Calculations on GeSi2C3 (#186) with GLLB-SC yield an electron band mass of 0.47 m_e. With MS2, we obtain for ordered Sn0.5Ge0.5Se (#26) (remark: doubtful) an electron band mass of 0.28 m_e. With PBE+D3(BJ), we obtain for ordered AlP0.6As0.4 (#160) ((0001) plane strained biaxially by +3%) an electron band mass of 0.34 m_e. Calculations on GaAl7P8 (Pm) (+2% uniaxial strain along [010], other dimensions held) with optB88-vdW yield an electron band mass of 0.32 m_e. Calculations on B3 ZnO (+5.4% shear deformation between [001] and [110]) with DFT-PBE yield an electron band mass of 0.13 m_e. In the lab, unstrained ZnO (phase not stated) shows an electron mass of 0.27 m_e (4 K). Calculations on 8H-SiC (P63mc) (-1.5% biaxial strain in the (0001) plane) with GFN1-xTB (tight binding) yield an electron band mass of 0.54 m_e. Measurements on unstrained SiC (alpha, wurtzite, P63mc) find an electron mass of 0.6 m_e (300 K). Calculations on AlIn3P3As (#156) with DFT-PBEsol yield an electron band mass of 0.07 m_e. Calculations on Sn3Pb2BaO9 (#123) with DFT-PBE yield an electron band mass of 0.21 m_e. Calculations on ZnSiO3 (R32) (-1% biaxial strain in the (0001) plane) with DFT-PBE yield an electron band mass of 0.31 m_e. With DFT-PBEsol, we obtain for ordered Zr0.5Ti0.5O2 (#115) (remark: doubtful) an electron band mass of 0.99 m_e. Calculations on HfAl2PbO6 (#44) with RPBE yield an electron band mass of 1.16 m_e. With revTPSS, we obtain for Si3GeN4SeO (#1) ((100) plane strained biaxially by +1.5%) an electron band mass of 0.42 m_e. Calculations on ZnScInO4 (#160) ((11-20) plane strained biaxially by -1.6%) with DFT-PBEsol yield an electron band mass of 0.26 m_e. With GLLB-SC, we obtain for TiMg2GeO6 (#146) (remark: doubtful) an electron band mass of 2.03 m_e. Calculations on Sc4ZnMgO8 (#216) with DFT-r2SCAN yield an electron band mass of 0.61 m_e. With DFT-PBEsol, we obtain for AlB3N4 (#6) (+5.4% shear deformation between [100] and [010]) an electron band mass of 0.62 m_e. With TPSS, we obtain for Ti2Si3C5 (#160) an electron band mass of 0.72 m_e. With DFT-PBEsol, we obtain for Zn2Cd2S3Se (#156) an electron band mass of 0.12 m_e. Calculations on an atomically thin sheet of ordered InSe0.75S0.25 (isotropic in-plane strain of +0.8%) with DFT-PBE yield an electron band mass of 0.19 m_e. With TPSS, we obtain for PbHgSSe (#156) an electron band mass of 0.12 m_e. Calculations on GeO2 (#119) with r2SCAN+D3(BJ) yield an electron band mass of 0.52 m_e. With DFT-PBE, we obtain for SnHf4GeSi2O16 (#115) an electron band mass of 0.69 m_e. With DFT-PBEsol, we obtain for Sn2CdMgP4 (#82) ((001) plane strained biaxially by +2%) an electron band mass of 0.08 m_e. Calculations on SnSi4C5 (I-4m2) with DFT-PBE yield an electron band mass of 0.30 m_e.